With WC, we obtain for the point defect v$_\text{O}^{×}$ (next to 3 In and 1 Zn) in indium gallium zinc oxide (InGaZnO$_4$) in R3m, rhombohedral (28-atom simulation cell, with respect to the elemental phases) a formation energy E$_f$ of 4.38 eV.

With PBEsol, we obtain for the point defect v$_\text{N}^{×}$ (next to 3 Sc and 3 Y) in yttrium scandium gallium nitride (YScGaN$_3$) in P3m1, trigonal (24-atom simulation cell, with respect to the elemental phases) a formation energy E$_f$ of 4.19 eV.

With r²SCAN, we obtain for the point defect v$_\text{Si}^{×}$ in Ta$_3$NbC$_3$Si in Immm, orthorhombic (32-atom simulation cell, with respect to the elemental phases) a formation energy E$_f$ of -3.15 eV.

Calculations on the point defect v$_\text{Se}^{×}$ in ordered HgS$_{0.5}$Se$_{0.5}$ in P3m1, trigonal (36-atom simulation cell, with respect to the elemental phases) with PBE+D3 (remark: doubtful: it includes the strain energy of another functional's geometry) yield a formation energy E$_f$ of 2.07 eV.

Calculations on the point defect Si$_\text{Sn}^{×}$ (site 2 of 4) in tin silicide (SnSi$_2$) in P3m1, trigonal (36-site supercell, μ_Sn at the Sn-rich limit) with rSCAN (remark: doubtful: it includes the strain energy of another functional's geometry) yield a formation energy E$_f$ of -0.51 eV.

Calculations on a neutral Sn-on-Si antisite (site 1 of 4) in SnSi4C5 in R3m (40-atom cell, from the pure elements) with r²SCAN yield a formation energy E$_f$ of 2.60 eV.

With SevenNet-0 (machine-learned potential), we obtain for a neutral N-on-C antisite in Hf3CN2 in I4/mmm (30-atom cell, from the pure elements) a formation energy E$_f$ of -1.47 eV.

With PBE+D3(BJ), we obtain for the point defect Se$_\text{Ta}^{×}$ in tantalum molybdenum selenide (TaMoSe$_4$) in P$\bar{6}$m2, hexagonal (24-atom simulation cell, with respect to the elemental phases) a formation energy E$_f$ of 3.67 eV.

With PBE, we obtain for the point defect Al$_\text{Co}^{×}$ in Co-Ru-Al compound CoRuAl$_2$ in Fm$\bar{3}$m, cubic (32-atom simulation cell, with respect to the elemental phases) a formation energy E$_f$ of 0.66 eV.

Calculations on the point defect N$_\text{C}^{×}$ in Ti$_2$CN in R$\bar{3}$m, rhombohedral (28-atom simulation cell, with respect to the elemental phases) with PET-OMat-S (machine-learned potential) yield a formation energy E$_f$ of -1.74 eV.

With optB88-vdW, we obtain for a neutral Al vacancy (site 2 of 2) in C14 ZrAl2 in P63/mmc (36-atom cell, Al-rich) (remark: doubtful: it includes the strain energy of another functional's geometry) a formation energy E$_f$ of 1.88 eV.

With PBEsol, we obtain for the point defect Au$_\text{i}^{×}$ in gold indium oxide (AuInO$_2$) in R$\bar{3}$m, rhombohedral (28-atom simulation cell, with respect to the elemental phases) a formation energy E$_f$ of 2.40 eV.

With PBEsol, we obtain for the point defect v$_\text{Bi}^{×}$ in Ca-Mg-Bi compound CaMg$_2$Bi$_2$ in P$\bar{3}$m1, trigonal (30-atom simulation cell, with respect to the elemental phases) (remark: doubtful) a formation energy E$_f$ of 2.72 eV.

With PBE, we obtain for the point defect v$_\text{O}^{×}$ (site 4 of 4) in Mg$_4$GeSiO$_8$ in P3m1, trigonal (28-atom simulation cell, with respect to the elemental phases) a formation energy E$_f$ of 4.07 eV.

Calculations on the point defect H$_\text{i}^{×}$ in chromium fluoride (CrF$_3$) in R$\bar{3}$c, rhombohedral (32-site supercell, μ_Cr at the Cr-rich limit) with PBE yield a formation energy E$_f$ of 1.18 eV.

Calculations on a neutral S-on-Se antisite in a sheet of Ge2SSe (36-atom cell, from the pure elements) with PET-OMat-S (machine-learned potential) (remark: doubtful: it relaxed to a cell whose proportions differ from the given one's by over 8%) yield a formation energy E$_f$ of -0.09 eV.